Calculated properties

BaSrCu2 (space group #160) was studied in phonons alone in r²SCAN, at 300 K, where its mean free path of conduction electrons at room temperature with the r2SCAN meta-GGA equals 14.1 nm. ZrPt3 (space group I4/mmm) was studied in r2SCAN meta-GGA, where its heat of formation equals -1.04 eV atom⁻¹. Measurements on ZrPt3 (P63/mmc) find a formation enthalpy of -552 kJ/mol, or -1.43 eV/atom (298 K). Within r2SCAN meta-GGA, aluminum orthovanadate (space group #131) is found to have a magnetic moment per atom of 0.00 μB per atom. Cs2Rh2AuBi2 (space group #139) was studied in r2SCAN meta-GGA, where its transport spin polarisation Pt (negative for minority spin) equals 0.0 %, its ωp,min over all directions equals 1.43 eV, its maximum plasma frequency over all directions equals 2.80 eV, its product of bulk resistivity and electron mean free path equals 45.9 10⁻¹⁶ Ω m², its resistivity–mean free path product along the most favorable axis equals 34.2 10⁻¹⁶ Ω m² and its resistivity times electron mean free path along the axis where the product is largest equals 146.8 10⁻¹⁶ Ω m². Ba2CdTeO6 (space group #225) was studied in r2SCAN meta-GGA, where its average electron effective mass equals 0.27 m₀. Within r2SCAN meta-GGA, Li3BrCl2 (space group P-3m1) is found to have a magnetic moment per atom of 0.00 μB per atom. lithium borofluoride (space group #141) was studied in r²SCAN, of the electrons alone, where its index of refraction (n) equals 1.373 and its linear birefringence equals 0.010. Within DFT (PBEsol), K2Au3Tl (space group #194) is found to have a volume of 24.2 Å³/atom. RhReAs2Te2 (space group #4) was studied in HSE06 hybrid DFT, where its theoretical energy band gap equals 0.83 eV. NaInTi2O6 (space group Pmn21) was studied in r2SCAN meta-GGA, where its theoretical direct band gap equals 2.99 eV. BaCuF4 (space group #36) was studied in PBEsol+U, of the electrons alone, at long wavelengths, where its linear birefringence equals 0.061 and its index of refraction (n) equals 1.648. Tm3ScTe6 (space group #12) was studied in r2SCAN meta-GGA (remark: 4f moments left out), where its magnetic moment per atom equals 0.00 μB per atom.